Compound; Symmetry; Functional; Remark; Result
ScLi2Cl5; Cmcm, No. 63; r²SCAN; -; "E_above_hull 56 meV atom⁻¹; cohesive energy per atom 3.91 eV/atom; density 2.07 g/cm^3"
FeIn2TeSe3; P1; r2SCAN+rVV10; -; "nearest-neighbour bond length d(Fe–Se) 2.45 Å; nearest-neighbour bond length d(In–Se) 2.60 Å; nearest-neighbour bond length d(Fe–Te) 2.63 Å"
C8H8K2O8Zn; C2/c, No. 15; r2SCAN+rVV10; -; "nearest-neighbour bond length d(H–C) 1.09 Å; nearest-neighbour bond length d(C–O) 1.24 Å; nearest-neighbour bond length d(Zn–O) 1.96 Å; nearest-neighbour bond length d(K–O) 2.65 Å"
Cs4Re6C4N4S9; P-1, No. 2; r2SCAN+rVV10; -; theoretical lowest direct energy gap with spin–orbit effects 1.65 eV
Al12CuCo4; C2/m, No. 12; r²SCAN; -; E_form -0.4 eV/atom
V4Mn3NdO12; R-3, No. 148; r2SCAN+U shifted to the HSE06 gap; 4f levels left out; "n_∞ 2.85; ε_inf 8.13; index of refraction at 589 nm 2.98; absorption threshold for vertical transitions at α = 1 μm⁻¹ 1.62 eV; theoretical optical absorption onset relative to E_g 0.02 eV; absorption threshold for vertical transitions at α = 10 μm⁻¹ 1.77 eV"
CrLiRb2Cl6; P-3m1, No. 164; r2SCAN+U+rVV10; -; "mean Bader effective charge Q_B of Rb 0.88 e; mean Bader effective charge Q_B of Li 0.90 e; mean Bader effective charge Q_B of Cr 1.65 e; mean Bader effective charge Q_B of Cl -0.72 e"
YAuSe2; Pc; r²SCAN; -; theoretical lowest direct energy gap with spin–orbit effects 0.97 eV
RuYb2H6; Fm-3m, No. 225; r²SCAN; -; "elastic modulus c11 141 GPa; elastic modulus c12 34.3 GPa; elastic modulus c44 40.8 GPa"
Ag2AsHSe4; P1, No. 1; r2SCAN shifted to the HSE06 gap; -; "n_∞ 2.87; ε_inf 8.26; index of refraction at 589 nm 3.65; long-wavelength birefringence 0.201; birefringence at a wavelength of 589 nm 0.652; absorption threshold for vertical transitions at α = 1 μm⁻¹ 1.60 eV"
GaAl2SnSe6; C2/c; r2SCAN+rVV10; -; "Pugh's ratio B/G 1.69; v_l 2.77 km s⁻¹; S-wave velocity V_S 1.59 km s⁻¹; mean sound velocity v_m 1.77 km s⁻¹; Debye characteristic temperature 175 K; theoretical minimum κ_L 0.37 W/(m·K)"
C8H6CdCl2N4; Cmcm, No. 63; r2SCAN+rVV10; -; "hole effective mass along [100] 2.2 m0; effective mass of holes in the c direction 6.6 m0; b-axis hole effective mass 10 m0"
Y2Sc2Sn2C; I4/mmm; r²SCAN; -; "nearest-neighbour bond length d(Sc–C) 2.26 Å; nearest-neighbour bond length d(Y–C) 2.50 Å; nearest-neighbour bond length d(Sc–Sn) 3.11 Å"
Y8Ru3Au2; Cmmm; r²SCAN; -; "imaginary part of the interband dielectric function at 0.5 eV 59; imaginary part of the interband dielectric function at 0.75 eV 37; imaginary part of the interband dielectric function at 1 eV 29; imaginary part of the interband dielectric function at 1.25 eV 21; imaginary part of the interband dielectric function at 1.5 eV 16; imaginary part of the interband dielectric function at 2 eV 17"
PrCeNa2Se4; P2/m, No. 10; r2SCAN+rVV10; -; average volume per atom 27 Å³ per atom
ordered Cu2Br0.5Cl2.5; Pmmn, No. 59; r²SCAN; -; net magnetic moment μ 0.2 μ_B/atom
Zn7Ag2Y3; R-3m, No. 166; r²SCAN; -; "450 nm reflectance 33 %; 550 nm reflectance 53 %; 633 nm reflectance 70 %; 650 nm reflectance 71 %"
half-Heusler CoHfSb; -; r²SCAN; -; "mean Bader effective charge Q_B of Hf 1.56 e; mean Bader effective charge Q_B of Co -0.99 e; mean Bader effective charge Q_B of Sb -0.57 e"
SnZrRh2; Pmmn, No. 59; r²SCAN; -; "orbital-resolved DOS at E_F for Rh 4d (eV⁻¹ per Rh atom) 0.52; orbital-resolved DOS at E_F for Zr 4d (eV⁻¹ per Zr atom) 0.46; orbital-resolved DOS at E_F for Sn 5s (eV⁻¹ per Sn atom) 0.027; orbital-resolved DOS at E_F for Sn 5p (eV⁻¹ per Sn atom) 0.32"
Cs2PaNpS4; P2/m; r2SCAN+rVV10; -; net magnetic moment μ 0.0 μ_B/atom
TcU3Rb2O12; R-3m, No. 166; r²SCAN; -; "hole eff. mass (ab plane) 2.1 m0; effective mass of holes in the c direction 2.0 m0"
NpCd3O6; R-3, No. 148; r²SCAN; -; "nearest-neighbour bond length d(Np–O) 2.07 Å; nearest-neighbour bond length d(Cd–O) 2.22 Å"
HfThN2Se; P21/m, No. 11; r²SCAN; -; "electron effective mass at 13° from the normal to the ab plane 0.76 m0; m_e* along b 0.93 m0; effective mass of electrons at an angle of 13° to the crystallographic a axis 2.5 m0"
Cu6AsSe2; C2/c; r²SCAN; -; "zz component of the As electric-field-gradient tensor in its principal axis system 8.89 ×10²¹ V/m²; As quadrupolar asymmetry parameter η_Q 0.50; modulus of the arsenic nuclear quadrupole coupling e²Qq/h 66.9 MHz; highest NQR transition frequency for As 34.8 MHz; zz component of the Se electric-field-gradient tensor in its principal axis system 11.2 ×10²¹ V/m²; Se quadrupolar asymmetry parameter η_Q 0.77"